Simulation summary

Crystal, Space group, Case, Theory, Remark, Result
the gas-phase reaction TiCp(OMe)3 → TiCpH(OMe)2 + HCHO, -, -, r2SCAN-D4//PBE0-D3(BJ), not checked against measurements; the saddle lies below the separated products, enthalpy of activation at 298 K (one step) 215.9 kJ/mol
the gas-phase dissociative electron attachment e⁻ + Mg(OH)(OiPr) → Mg(OH) + OiPr⁻, -, -, PBE0-D3(BJ)//ωB97X-D3(BJ), not checked against measurements, thermochemical threshold at 0 K 2.20 eV
gaseous NH2Br⁻, -, "doublet, in loosely held pieces, anion of: bromoamine", ωB97X-D3(BJ), -, ZPE 0.563 eV
gas-phase reaction Ti(N(CH3)2)2Cl2 → Ti(N(CH3)2)Cl2 + N(CH3)2, -, -, optB88-vdW//PBE0-D3(BJ), not checked against measurements, reaction enthalpy at 298 K 330.2 kJ/mol
"a-InGaZnO4 (low density, 5.24 g/cc)", -, "O atom (neighbours Ga at 1.83 Å (which has 4 O), Ga at 1.83 Å (4 O), In at 2.28 Å (6 O)), pristine, quenched model 7", r2SCAN ΔSCF, not checked against measurements; a learned potential made the glass, O 1s core-level binding energy shift relative to the O average in the defect-free film 0.10 eV
one more CO adsorbate on a Ru(10-15) slab preloaded with 8.9 CO per nm², -, 1.35 nm² surface supercell, RPBE//rev-vdW-DF2, "the same calculation in rev-vdW-DF2 missed its lab check on clean surfaces; the layer rearranges into a higher form than its reference, and a lower one may exist; the search may have missed a lower arrangement of the layer", adsorption energy E_ads (negative = bound) -0.55 eV; ΔΔE_ads vs. clean surface (positive = weaker binding) 0.87 eV
CCHCHC(C)CHC on Ir(111), -, -, optB88-vdW//rev-vdW-DF2, the same calculation in rev-vdW-DF2 missed its lab check, "formation energy (reference species: CH4(g), H2(g)) 7.42 eV"
amorphous gallium zinc oxide with an atomic Ga:Zn ratio of 5:1, -, "O atom (bonded to 2 Ga and 1 Zn at 1.86 to 1.99 Å), pristine, quenched model 2", r2SCAN meta-GGA, such values missed their lab check; a learned potential made the glass, ¹⁷O quadrupole coupling constant (C_Q) 5.53 MHz; EFG asymmetry parameter η 0.64
gas-phase reaction SiMe(NMe2)3 + NH3 → SiMe(NH2)(NMe2)2 + HNMe2, -, -, r2SCAN-D4//PBE0-D3(BJ), not checked against measurements, reaction enthalpy at 298 K 3.6 kJ/mol
reaction Rh(MeCp)(chd)* → Rh(cyclo[C(CH2)CHCHCHCH])(chd)* + H* on Rh(211), -, "chd: 1,3-cyclohexadiene", harmonic transition-state theory on rev-vdW-DF2, this method missed its lab check on barriers; a bond is so stretched that an adsorbate may be little more than its pieces, "log10 of the reverse rate constant in s⁻¹ at 300 °C, per site at unit coverages -5.2"
gas-phase dissociation BiMe2 → BiMe + CH3, -, -, ωB97M-V//ωB97X-D3(BJ), not checked against measurements, BDE(0 K) 1.81 eV
Si3 Ti5, P6_3/mcm, platinum diffusing interstitially, r2SCAN meta-GGA, -, Pt magnetic moment in the lowest-energy configuration 0.0 μB; relaxation volume in the lowest-energy state 19.1 Å^3; shortest Pt-Ti distance in the lowest-energy state 2.30 angstrom; shortest Pt-Si distance in the lowest-energy state 2.90 angstrom
gaseous Hf(MeCp)2Me(OMe), -, name: methoxo(methyl)bis(methylcyclopentadienyl)hafnium, r2SCAN-D4//ωB97X-D3(BJ), not checked against measurements, vertical IE 7.48 eV; adiabatic ionization energy 7.32 eV
"initially bare Al(110), after adsorbing 6.7 I per nm²", -, 0.90 nm² cell, r2SCAN+rVV10, -, "avg. Bader partial charge, added I on 1 Al -0.68 e; average I–Al bond length of added I bonded to 1 Al 2.560 angstrom"
amorphous SiO2 surface with an OH density of 4.1 nm⁻², -, "bis(ethylcyclopentadienyl)ruthenium adsorbed on a full inhibitor layer of tris(dimethylamino)(methyl)silane (bound by SiMe(NMe2)3 + H* → SiC5H15N2* + C2H7N; 1.4 per nm²), less one molecule per cell,, 1.45 nm² surface unit cell", r2SCAN+rVV10, one patch of a glass that a learned potential made; the slab has a lower form, "shortest adsorbate–surface Ru–H distance (Ru of the adsorbate, H of the surface) 2.47 angstrom; z(Ru, precursor) − z(top heavy atom, undisturbed layer) -0.6 angstrom; net charge of the adsorbed molecule by Bader charge analysis 0.07 e"
nitrogen adatom layer on the silicon-terminated TaSi2(10-12) surface, -, 1.53 nm² surface supercell, optB88-vdW//rev-vdW-DF2, "not checked against measurements; the surface itself rearranges; may be far too high, as forms that rebuild the surface were set aside", "E_form per adsorbate (mean, 16.4 nm⁻², N2(g) reference) -0.83 eV"
Ni5Al3, Cmmm, with the a axis shorter than b, r2SCAN meta-GGA, not checked against measurements, "specific Sharvin conductance, (111) plane 0.620 ×10¹⁵ S/m²; direction-averaged specific Sharvin conductance 0.597 ×10¹⁵ S/m²"
bare W(110), -, "reaction Mo(C6H6)2 → Mo(C6H6)* + C6H6* at a full inhibitor layer of acetic acid (bound by AcOH → C2H3O2* + ½ H2; 7.4 per nm²), less one molecule per cell,, 1.48 nm² cell", r2SCAN+rVV10, "not checked against measurements; a lower path may exist; a surface atom is drawn up, over an unknown barrier; from a constrained structure, not a true saddle; the inhibitors move aside, over an unknown barrier", barrier height measured from the adsorbed state 8.90 eV
amorphous MoO3 with 4.1 × 10¹⁴ OH/cm² (model of Mo native oxide), -, "reaction O-H* + HfCl4 → O-HfCl3* + HCl at a full inhibitor layer of aniline (bound by aniline + OH* → C6H6N* + H2O; 2.7 per nm²), 1.46 nm² surface unit cell", rev-vdW-DF2//r2SCAN+rVV10, not checked against measurements; a structure isn't fully relaxed; one patch of a glass that a learned potential made, energy of the separated products relative to the separated reactants -0.60 eV
SiHI on Mo(110), -, -, optB88-vdW//rev-vdW-DF2, "the same calculation in rev-vdW-DF2 missed its lab check; some starts fell apart, so it may be short-lived", "formation energy referenced to gas-phase SiH4, HI and H2 -2.63 eV"
SnO2 (P42/mnm) with W on 4.17% of the Sn sites (1.1×10²¹ cm⁻³), -, "periodic array of neutral dopants, at the undoped r2SCAN lattice, no spin-orbit coupling", HSE06 on r2SCAN geometries, "not checked against measurements; dopant states pin the Fermi level, so the carrier count is an estimate", total spin moment per impurity 1.5 μB; spin magnetic moment at the W site 1.16 μB; contribution of W's neighbours to the magnetic moment -0.05 μB
"bare Si(100), with buckled dimers (p(2×2))", -, "O atom (in C5O5W; bonded to C; O-C 1.14 Å) of reacted W(CO)6 (split into C5O5W (on Si) and CO (on Si)), coverage 0.85 per nm²", r2SCAN on r2SCAN+rVV10 geometries, "other products may be lower; less sure, as electrons probably drifted into a level that the hole pulls down", "Bader charge on O in the core-hole state, including the charge of the hole -0.69 e; Bader electron gain ΔN of the adsorbate in response to core ionization (overestimates the transferred charge) 0.41"
gaseous MoOCl(OH)⁺, -, "doublet, cation of: chloro(hydroxo)oxomolybdenum", ωB97X-D3(BJ), -, Cl Hirshfeld spin population 0.04; Hirshfeld spin population on the hydroxo ligand 0.04
Cu1 O1, P4_2/mmc, -, r2SCAN+rVV10//rev-vdW-DF2, not checked against measurements; open d shells are described poorly without a U, harmonic formation enthalpy at 298 K relative to solid Cu and gaseous O2 at 1 bar -0.794 eV per atom